formula & space group & system & theory & result \\
\hline
BeCd$_{2}$ZnTe$_{4}$ & R3m, rhombohedral & - & PET-OMAD-S (machine-learned potential) & lowest optical phonon at the zone centre (negative if imaginary) 25.61 cm⁻¹; mean lattice thermal conductivity at 300 K 3.836 W/(m K); lattice thermal conductivity across the c axis at 300 K 4.567 W/(m K); lattice thermal conductivity along the c axis at 300 K 2.374 W/(m K); mean lattice thermal conductivity at 300 K with a single isotope of each element 3.933 W/(m K) \\
NbRu$_{3}$ & Pm$\bar{3}$m, cubic & lattice parameters set to NbNi$_{3}$ values & MACE-MPA-0 (machine-learned potential) & lowest optical phonon at the zone centre (negative if imaginary) 186.6 cm⁻¹ \\
TiRhCuSn & F$\bar{4}$3m, cubic & - & MACE-MPA-0 (machine-learned potential) & lowest optical phonon at the zone centre (negative if imaginary) 101.1 cm⁻¹ \\
tetrataenite (NiFe) & - & +1.5% (110) biaxial strain, out-of-plane dimension fixed & DFT-r2SCAN & lowest optical phonon at the zone centre (negative if imaginary) 196.9 cm⁻¹ \\